DFT results

According to HSEsol, Mg4TeSe3 in Pmn21 has a net magnetic moment of 0.00 μB/atom.